First-principles data

We ran r2SCAN on tetragonal Fe<sub>2</sub>NiPt [P4/mmm] (remark: metallic, and in good metals electrons carry most of the heat) and found that its bulk over shear modulus is 2.40, its longitudinal sound speed is 5.09 km/s, its transverse sound speed is 2.63 km/s, its mean sound speed is 2.95 km/s, its Debye temperature is 377 K and its minimum lattice thermal conductivity is 1.1 W/(m K).